crystal; symmetry; system; functional; remark; result
BiTi2; I4/mmm, #139; (100) face, 10.2 Å film; LDA; -; electron work function 4.23 eV
Pd2Pt7; P-31m, #162; (0001) face, 20.3 Å film; HSE; -; density of electronic states g(E) within roughly 0.2 eV on either side of the Fermi level 1.308 states/eV per atom
Ruddlesden–Popper Sr3Ti2O7; I4/mmm; Ag substituting for Ti, 25% Ag; r²SCAN; doubtful: the moment doesn't fit the electron count, so bands are partly filled on this k-mesh; "net spin magnetic moment per cell 0.875 μ_B; maximum local spin moment 0.337 μ_B"
AlCuGa4O8; F-43m, #216; -; MVS; -; density of electronic states g(E) within roughly 0.4 eV on either side of the Fermi level 0.496 states/eV per atom